Calculated properties

## Zr$_3$SiSe (Cmcm), biaxially strained by +2.4% in the (001) plane, cell otherwise fixed
MACE-MPA-0 (machine-learned potential) results
frequency of the lowest Γ-point optical mode (negative values denote imaginary frequencies): 60.01 cm-1

## antifluorite Mg$_2$Si, +3% equibiaxial strain in (110)
PET-OMAD-S (machine-learned potential) results
frequency of the lowest Γ-point optical mode (negative values denote imaginary frequencies): 229.7 cm-1

## HfTiMnAu (P4mm), constrained to the HfTiMnNi lattice
HSE06 results
frequency of the lowest Γ-point optical mode (negative values denote imaginary frequencies): 131.0 cm-1

## sperrylite (PtAs$_2$)
r2SCAN results
frequency of the lowest Γ-point optical mode (negative values denote imaginary frequencies): 106.6 cm-1
average lattice thermal conductivity at room temperature: 27.00 W/m-K
directionally averaged lattice thermal conductivity at room temperature without isotope scattering: 27.14 W/m-K
measured: thermal conductivity 40 W/(m K) (300 K)

## ScInAl$_2$N$_4$ (P$\bar{4}$m2), +2.4% equibiaxial strain in (100)
PBEsol results
frequency of the lowest Γ-point optical mode (negative values denote imaginary frequencies): 114.5 cm-1
average lattice thermal conductivity at room temperature: 53.31 W/m-K
lattice contribution to the thermal conductivity normal to the c axis at room temperature: 68.82 W/m-K
c-axis lattice thermal conductivity at room temperature: 22.27 W/m-K
directionally averaged lattice thermal conductivity at room temperature without isotope scattering: 53.47 W/m-K

## Ta5Mo (Cmmm)
HISS results
frequency of the lowest Γ-point optical mode (negative values denote imaginary frequencies): 93.92 cm-1

## NbWSiC$_3$ (P3m1)
HSE06 results
frequency of the lowest Γ-point optical mode (negative values denote imaginary frequencies): 89.86 cm-1

## InGaSb$_2$ (R3m)
r2SCAN results
frequency of the lowest Γ-point optical mode (negative values denote imaginary frequencies): 30.75 cm-1

## InGa$_4$Sb$_5$ (I$\bar{4}$)
r2SCAN results
frequency of the lowest Γ-point optical mode (negative values denote imaginary frequencies): 64.33 cm-1
average lattice thermal conductivity at room temperature: 17.68 W/m-K
lattice contribution to the thermal conductivity normal to the c axis at room temperature: 17.71 W/m-K
c-axis lattice thermal conductivity at room temperature: 17.64 W/m-K
directionally averaged lattice thermal conductivity at room temperature without isotope scattering: 17.89 W/m-K
measured: Ga0.8In0.2Sb (alloy, F-43m): thermal conductivity 0.068 W/(cm K) (polycrystal, 300 K)

## ZrReSe$_3$Te (P3m1), external pressure of 4 GPa
rVV10 results
frequency of the lowest Γ-point optical mode (negative values denote imaginary frequencies): 26.70 cm-1

## ZrSeS4 (P2/m)
r2SCAN+D3(BJ) results
frequency of the lowest Γ-point optical mode (negative values denote imaginary frequencies): -111.3 cm-1

## Cs$_2$KCo$_3$Se$_6$ (C2/m), -1.2% equibiaxial strain in (100)
r2SCAN results
frequency of the lowest Γ-point optical mode (negative values denote imaginary frequencies): 55.21 cm-1